gaseous TiCl3(OiPr), name: trichloro(isopropoxo)titanium; binary-encounter-Bethe (BEB) theory on Hartree-Fock orbitals with an ωB97M-V threshold (remark: not checked against measurements; Hartree-Fock's electronic state may differ from DFT's); total electron-impact ionization cross section at 12 eV 0.115 Å²; total electron-impact ionization cross section at 15 eV 1.53 Å²; total electron-impact ionization cross section at 20 eV 6.23 Å²; total electron-impact ionization cross section at 30 eV 13.0 Å²; total electron-impact ionization cross section at 50 eV 18.9 Å²; total electron-impact ionization cross section at 70 eV 20.3 Å²
CCHCHCHCC adsorbed on the Mo(111) surface; rev-vdW-DF2; net Bader charge on the adsorbate -2.59 e; work function change on adsorption (one adsorbate per 1.2 nm²) -0.19 eV; highest harmonic wavenumber of the adsorbate 3064 cm-1
gas-phase dissociation Sn(OH)(acac) → Sn(OH) + acac, acac: acetylacetonato; r2SCAN-D4//ωB97X-D3(BJ) (remark: not checked against measurements); bond dissociation energy at 0 K 3.89 eV
gas-phase reaction Zr(NEt2)4 + H2S → Zr(NEt2)3(SH) + HNEt2; r2SCAN-D4//PBE0-D3(BJ) (remark: not checked against measurements; the barrier from the reactants' complex may be much higher); activation enthalpy at 298 K (one step, from separated reactants) -9.5 kJ/mol
C substituting for Si close to the interface of SiO$_2$ with the polar 4H-SiC surfaces, 5.8 Å into the 4H-SiC from interface 1, the Si face, (0001), of 4H-SiC against SiO2; DFT (r2SCAN) (remark: one site in one model; shallow levels aren't counted); stable charge across the gap of 4H-SiC 0.00 e
a-InZnO (In:Zn = 1:3), O atom (bonded to 1 In and 3 Zn; 3.61 Å from the defect) (the higher in coupling of 2 such) at an O vacancy holding two H (charge +2; as one H on metal and a hydroxyl; the missing O was bonded to 1 In and 3 Zn; nearest metals Zn at 2.0 Å, Zn at 2.3 Å, Zn at 2.4 Å, In at 2.4 Å and Zn at 3.2 Å); DFT (r2SCAN) (remark: such values missed their lab check; a learned potential made the glass; the sign means little, as η is near 1); quadrupole coupling C_Q of ¹⁷O 1.14 MHz; field-gradient asymmetry η 0.98
CH$_3$NHC* → CH$_3$NC* + H* on W(110); harmonic transition-state theory on RPBE//rev-vdW-DF2; log10 of the forward rate constant in s⁻¹ (200 °C) 4.3; log10 of the forward rate constant in s⁻¹ (300 °C) 6.0; log10 of the forward rate constant in s⁻¹ (400 °C) 7.2; log10 of the backward rate constant in s⁻¹ (300 °C, per site at unit coverages) -0.2
gas-phase dissociative electron attachment e⁻ + SiBr(NMe2) → SiBr⁻ + NMe2; B2GP-PLYP-D3(BJ)//ωB97X-D3(BJ) (remark: not checked against measurements); thermochemical threshold energy at 0 K 2.72 eV
otherwise H-covered Si(110), reaction BH3(g) → BH2* + H* (dissociative adsorption; BH2 goes to the Ge atom and H to the Si atom) at two bonded surface atoms (bare Si and bare Ge), 1.25 nm² cell; HSE06-D3(BJ)//r2SCAN+rVV10 (remark: not checked against measurements); adsorption energy before reaction (negative if bound) -1.62 eV; reaction energy (from the separated reactants to the product) -1.88 eV
low-density a-InGaZnO$_4$ (ρ = 5.53 g/cm³), Zn atom (bonded to 3 O at 1.87 to 1.93 Å), defect-free, quenched sample 3; r2SCAN with semicore states (remark: such values missed their lab check; a learned potential made the glass); quadrupole coupling C_Q of ⁶⁷Zn 54.3 MHz
(101)-oriented α-cristobalite SiO$_2$ with surface concentrations of 2.4 × 10¹⁴ OSi(CH3)3/cm² and 2.4 × 10¹⁴ OH/cm², Cl atom (bonded to Si of the surface) of reacted Cl2 (split into CH3Cl (with CH3 from the slab, with no bond to the surface) and Cl (on Si)), coverage 0.61 per nm²; PBEsol ΔSCF on r2SCAN+rVV10 geometries (remark: its lab check passed, but had no case like this; one of several forms of this termination; other products may be lower); core-level Cl 2p3/2 binding energy (from the vacuum level of the adsorbate-free surface, calibrated to one measured line) 204.38 eV
GaAs, interstitial lanthanum atom ($\mathrm{La_{i}}$), in the lowest form on its migration path; DFT-PBEsol (remark: the same calculation in r2SCAN missed its lab check); relaxation volume (charge +3, Fermi level at the valence band top) 46.7 Å³; relaxation volume (charge +3, Fermi level at the conduction band bottom) 98.1 Å³
gas-phase ion-pair formation e⁻ + SnH(OMe) → Sn(OMe)⁺ + H⁻ + e⁻; PBE0-D3(BJ)//ωB97X-D3(BJ) (remark: not checked against measurements); thermochemical threshold energy at 0 K 8.45 eV
aqueous cleavage of the Si-C bond of Si(OH)3-CH2SiH3 (a cluster model of SiC or SiCO) by water (helped by ethylenediamine), 3 further explicit waters, etchant at 1 mol/L, associative path; ωB97M-V/SMD//B3LYP-D4 (remark: this method missed its lab check); Gibbs energy of the reactant complex relative to the separated reactants (25 °C) 8.1 kJ/mol; Gibbs energy of the first transition state relative to the separated reactants (Si-O forms and H transfer, 25 °C) 61.6 kJ/mol; Gibbs energy of the intermediate relative to the separated reactants (adduct, 25 °C) 47.3 kJ/mol; Gibbs energy of the second transition state relative to the separated reactants (Si-C breaks and H transfer, 25 °C) 117.8 kJ/mol; Gibbs energy of the product complex relative to the separated reactants (25 °C) -74.1 kJ/mol
interstitial Cu in borosilicate glass at 4 B : 15 Si, charge +1, mean over cells; DFT (r2SCAN) (remark: not checked against measurements; the glass is a bond-switching model); barrier to migrate 10 Å from its lowest site 0.72 eV
SiGe (F-43m) at 6.25% Al occupancy of the Si site (1.5×10²¹ Al atoms per cm³), ordered alloy, periodic array of neutral dopants, at the undoped r2SCAN lattice, no spin-orbit coupling; LAK on r2SCAN geometries (remark: not checked against measurements); Fermi level below the valence band edge (undoped host with as many holes in jellium) 0.440 eV